Compound & Symmetry & System & lab value & Method & Remark & Result \\
\hline
Cu1 In6 Sb2 & P-62c, no. 190 & - & - & DFT (r2SCAN) & - & density 7.063 g/cm³; mean distance to the nearest neighbour 2.930 Å; lattice constant a 7.980 Å; lattice constant c 8.491 Å \\
ditantalum pentoxide & I4/mmm, no. 139 & - & Ta2O5 (rhombic): density 8.2 g/cm³ & DFT (r2SCAN) & - & density 7.403 g/cm³; mean distance to the nearest neighbour 1.861 Å; lattice constant a 20.41 Å; lattice constant c 3.808 Å; mean distance from the Ta site to its first shell of neighbours 1.982 Å \\
URuSn5 & P4/mmm & - & - & DFT (PBEsol) & - & density 9.842 g/cm³; mean distance to the nearest neighbour 2.873 Å; lattice constant a 4.561 Å; lattice constant c 7.565 Å; mean distance from the Sn site to its first shell of neighbours 3.138 Å \\
Ga1 N4 Sc1 Y2 & Cmmm, no. 65 & - & - & DFT (PBEsol) & - & density 5.711 g/cm³; mean distance to the nearest neighbour 2.221 Å; lattice constant a 6.493 Å; lattice constant b 9.559 Å; lattice constant c 3.265 Å; mean distance from the Ga site to its 6 nearest neighbours 2.347 Å \\
Co1 Ta4 & I4/m, no. 87 & - & - & DFT (r2SCAN) & - & density 15.46 g/cm³; mean distance to the nearest neighbour 2.710 Å; lattice constant a 7.368 Å; lattice constant c 3.096 Å; mean distance from the Co site to its 8 nearest neighbours 2.710 Å \\
Ca3 O6 Sc2 & I4/mmm, no. 139 & - & - & hybrid DFT (HSE06) & - & density 3.347 g/cm³; mean distance to the nearest neighbour 2.074 Å; lattice constant a 3.994 Å; lattice constant c 19.05 Å; mean distance from the Sc site to its 5 nearest neighbours 2.016 Å \\
S1 Se5 Ti1 V2 & P3m1, no. 156 & - & - & r²SCAN+rVV10 & - & density 5.165 g/cm³; mean distance to the nearest neighbour 2.484 Å; lattice constant a 3.437 Å; lattice constant c 18.12 Å; mean distance from the V site to its 6 nearest neighbours 2.476 Å \\
titanium(IV) selenide & P6_3/mmc, no. 194 & - & TiSe2 (hexagonal, P-3m1): density 5.26 g/cm³ & r²SCAN+D3(BJ) & - & density 5.145 g/cm³; mean distance to the nearest neighbour 2.567 Å; lattice constant a 3.483 Å; lattice constant c 12.65 Å; shortest distance from Ti to another atom 2.567 Å \\
Bi1 Hf4 Pt4 Sb3 & Fmm2, no. 42 & - & - & r²SCAN+D3(BJ) & - & density 12.46 g/cm³; mean distance to the nearest neighbour 2.729 Å; lattice constant a 6.389 Å; lattice constant b 8.511 Å; lattice constant c 20.28 Å; mean distance from the Pt site to its 9 nearest neighbours 2.786 Å \\
C4 Mo1 V3 & Imma, no. 74 & - & - & DFT (r2SCAN) & - & density 6.620 g/cm³; mean distance to the nearest neighbour 2.066 Å; lattice constant a 4.210 Å; lattice constant b 4.212 Å; lattice constant c 16.80 Å \\
Cu2 Ga3 Ni1 Sc2 Zr1 & Cm, no. 8 & - & - & DFT (r2SCAN) & - & density 6.691 g/cm³; mean distance to the nearest neighbour 2.584 Å; lattice constant a 13.76 Å; lattice constant b 6.967 Å; lattice constant c 6.873 Å; β of the conventional cell 119.8 ° \\
YbCl2 & Pnnm & - & YbCl2 (Pbca): density 5.27 g/cm³ & hybrid DFT (HSE06) & - & density 4.899 g/cm³; mean distance to the nearest neighbour 2.715 Å; lattice constant a 6.262 Å; lattice constant b 6.416 Å; lattice constant c 4.116 Å; mean distance from the Cl site to its 3 nearest neighbours 2.718 Å \\
Hg3 S4 Zn1 & P-43m, no. 215 & - & - & DFT (r2SCAN) & - & density 6.790 g/cm³; mean distance to the nearest neighbour 2.431 Å; lattice constant a 5.794 Å; mean distance from the Hg site to its 4 nearest neighbours 2.566 Å \\
AlB2-type WB2 & P6/mmm & - & a = 3.02, c = 3.05 Å (AlB2 type); WB2 (hexagonal): density 12.75 g/cm³ & DFT (PBEsol) & - & density 13.10 g/cm³; mean distance to the nearest neighbour 1.960 Å; lattice constant a 3.013 Å; lattice constant c 3.313 Å; mean distance from the W site to its 12 nearest neighbours 2.402 Å \\
Ca1 Mn2 Sb2 & P-3m1, no. 164 & - & - & DFT (PBEsol) & not the ground state & density 5.683 g/cm³; mean distance to the nearest neighbour 2.702 Å; mean distance from the Sb site to its 4 nearest neighbours 2.609 Å \\
As1 La2 & I4/mmm, no. 139 & - & - & DFT (r2SCAN) & - & density 6.746 g/cm³; mean distance to the nearest neighbour 3.171 Å; lattice constant a 4.459 Å; lattice constant c 17.46 Å; mean distance from the As site to its 9 nearest neighbours 3.250 Å \\
Co1 La2 Ni4 Si3 & P-4m2, no. 115 & - & - & DFT (r2SCAN) & - & density 6.788 g/cm³; mean distance to the nearest neighbour 2.513 Å; lattice constant a 4.081 Å; lattice constant c 9.633 Å; mean distance from the Co site to its 4 nearest neighbours 2.371 Å \\
Ta3WAs4 & Cm & - & - & DFT (r2SCAN) & - & density 12.19 g/cm³; mean distance to the nearest neighbour 2.559 Å; lattice constant a 12.41 Å; lattice constant b 7.032 Å; lattice constant c 8.909 Å; β of the conventional cell 134.0 ° \\
C2 Cl3 N1 & P2_1/c, no. 14 & under 1.5 GPa & - & r²SCAN+D3(BJ) & - & density 2.149 g/cm³; mean distance to the nearest neighbour 1.513 Å; mean distance from the Cl site to its first shell of neighbours 1.773 Å \\
As1 C2 Mg1 Ta4 & P-6m2, no. 187 & - & - & DFT (r2SCAN) & - & density 11.72 g/cm³; mean distance to the nearest neighbour 2.357 Å; lattice constant a 3.230 Å; lattice constant c 13.29 Å; mean distance from the Mg site to its 12 nearest neighbours 3.164 Å \\
O1 Si1 Zn3 & Imma, no. 74 & - & - & DFT (r2SCAN) & - & density 5.471 g/cm³; mean distance to the nearest neighbour 2.234 Å; lattice constant a 5.281 Å; lattice constant b 9.355 Å; lattice constant c 5.903 Å; mean distance from the Zn site to its 2 nearest neighbours 2.223 Å \\
Bi1 In1 Se6 Zn3 & R3, no. 146 & - & - & DFT (r2SCAN) & - & density 5.548 g/cm³; mean distance to the nearest neighbour 2.521 Å; lattice constant a 7.195 Å; lattice constant c 19.90 Å; mean distance from the Bi site to its 4 nearest neighbours 2.867 Å \\
TaN & P63/mmc & - & TaN (ε, hexagonal, P-62m): density 13800 kg/m³ & DFT (r2SCAN) & doubtful & density 15.20 g/cm³; mean distance to the nearest neighbour 2.213 Å \\
Ba2In6Cd & P-3m1 & - & - & DFT (PBEsol) & - & density 6.984 g/cm³; mean distance to the nearest neighbour 3.123 Å; lattice constant a 6.653 Å; lattice constant c 6.673 Å; mean distance from the Ba site to its 18 nearest neighbours 3.829 Å \\
S6 Ti2 W1 & P-31m, no. 162 & - & - & DFT (r2SCAN) & - & density 4.666 g/cm³; mean distance to the nearest neighbour 2.403 Å; lattice constant a 6.011 Å; lattice constant c 5.367 Å; mean distance from the S site to its 3 nearest neighbours 2.414 Å \\
Ag1 Li2 S3 Se1 Ta1 & Cm, no. 8 & ordered Cm structure with 50% unlike-atom pairs & - & DFT (PBEsol) & - & density 4.024 g/cm³; mean distance to the nearest neighbour 2.329 Å; lattice constant a 11.66 Å; lattice constant b 8.109 Å; lattice constant c 9.819 Å; β of the conventional cell 121.8 ° \\
PtNi4Zn & Cmmm & spins alternating (001) planes & - & DFT (PBEsol) & - & density 11.85 g/cm³; mean distance to the nearest neighbour 2.467 Å \\
In3GaN3Sb & P3m1 & - & - & r²SCAN+rVV10 & - & density 6.529 g/cm³; mean distance to the nearest neighbour 2.162 Å; lattice constant a 3.362 Å; lattice constant c 15.01 Å; mean distance from the Ga site to its 4 nearest neighbours 2.000 Å \\
Al2 Nb1 & P6_422, no. 181 & - & - & DFT (r2SCAN) & - & density 4.841 g/cm³; mean distance to the nearest neighbour 2.721 Å; lattice constant a 5.004 Å; lattice constant c 6.968 Å; mean distance from the Nb site to its 10 nearest neighbours 2.822 Å \\
Ga2AsPO6 & R3m & - & - & hybrid DFT (HSE06) & - & density 4.532 g/cm³; mean distance to the nearest neighbour 1.754 Å; lattice constant a 5.401 Å; lattice constant c 14.85 Å; mean distance from the Ga site to its first shell of neighbours 1.971 Å \\
Mo1 Se3 Te3 Zr2 & P3m1, no. 156 & - & - & r²SCAN+rVV10 & - & density 6.356 g/cm³; mean distance to the nearest neighbour 2.740 Å; lattice constant a 3.745 Å; lattice constant c 19.32 Å; mean distance from the Mo site to its 6 nearest neighbours 2.613 Å \\
Br6 Co1 Ru1 & C2/m, no. 12 & - & - & r²SCAN+rVV10 & - & density 5.143 g/cm³; mean distance to the nearest neighbour 2.421 Å; lattice constant a 6.369 Å; lattice constant b 10.89 Å; lattice constant c 6.378 Å; β of the conventional cell 111.1 ° \\